Within DFT-r2SCAN, MnAu$_{2}$Ag$_{6}$ (C2/m, No. 12) is found to have a lattice constant a of 12.58 angstrom, a lattice parameter b of 4.006 angstrom, a unit-cell parameter c of 6.471 angstrom, a calculated density of 11.79 g/cc, a ⟨d$_{NN}$⟩ of 2.841 angstrom and a β (conventional cell) of 108.8 deg.
Bi substituting for Se (site 1 of 2) in Ga2SeS (Pmn21) (1 in 8) was studied in HSE06+D3(BJ) (remark: doubtful: it includes the strain energy of another functional's geometry), where its substitution energy E$_{sub}$ equals 2.74 eV.
Ti$_{2}$WSeTe$_{5}$ (Cm, No. 8) was studied in r²SCAN+rVV10, where its calculated energy gap equals 0.00 eV.
A neutral Si vacancy (5-fold site) in Ba2Al4Si3Ge (P-4m2) (30-atom cell) was studied in DFT-r2SCAN, where its N(E) within ~0.4 eV of E$_{F}$ equals 0.347 states/eV per atom.
Within DFT-PBEsol, an Ag$_{2}$CuAl$_{2}$(010) slab (Imm2, No. 44) (3.8 Å film) is found to have a specific surface energy of 1.33 J m-2.
An Er substitutional on In in zinc blende indium mononitride (1 in 16) was studied in DFT-PBEsol, where its net spin magnetic moment per cell equals 3.074 Bohr magnetons and its maximum local spin moment equals 2.867 Bohr magnetons.
Within DFT-r2SCAN, Hf$_{6}$N$_{5}$ (C2/m, No. 12) is found to have a lattice constant a of 5.550 angstrom, a lattice parameter b of 9.580 angstrom, a unit-cell parameter c of 5.540 angstrom, a calculated density of 13.66 g/cc, a ⟨d$_{NN}$⟩ of 2.225 angstrom and a β (conventional cell) of 109.7 deg.
Cu$_{8}$Al (I4/mmm, No. 139) was studied in DFT-PBEsol, where its B$_{0}$ equals 161 GPa.
a hexagonal gadolinium oxysulphide(11-20) slab (7.6 Å film) was studied in DFT-r2SCAN, where its specific surface energy equals 1.23 J m-2.
Within r²SCAN+D3(BJ), an atomically thin sheet of TiSn$_{2}$S$_{6}$ (R-3, No. 148) (2 layers) (remark: doubtful: the cells may differ in a second way, such as a distortion that only some of them made, so their differences needn't come from the stated change) is found to have an E$_{vac}$ − E$_{CBM}$ of 6.24 eV.
Within vdW-DF-cx, an In substitutional on Cr in CrIr$_{3}$ (Pm-3m, No. 221) (1 in 8) (remark: doubtful: it includes the strain energy of another functional's geometry) is found to have a substitution energy E$_{sub}$ of 1.07 eV.
A Sn substitutional on Al in SrGa$_{2}$Al (Pnma, No. 62) (1 in 8) was studied in DFT-PBEsol, where its substitution energy E$_{sub}$ equals -0.09 eV.
Within DFT-PBEsol, a Ni substitutional on Au in Mg$_{4}$La$_{2}$PdAu (Amm2, No. 38) (1 in 4) is found to have a substitution energy E$_{sub}$ of 1.12 eV.
Pd$_{8}$InGa$_{2}$ (Immm, No. 71) was studied in DFT-PBEsol, where its formation energy equals -0.49 eV/atom.
A neutral vacancy on the W sublattice in WPd$_{5}$Cu$_{4}$ (P4/mmm, No. 123) (40-atom cell) was studied in DFT-PBEsol, where its N(E) within ~0.4 eV of E$_{F}$ equals 0.782 states/eV per atom.
SrCa$_{3}$Zr$_{4}$O$_{12}$ (Pm, No. 6) was studied in DFT-PBEsol, where its average volume per atom equals 13.0 A^3/atom.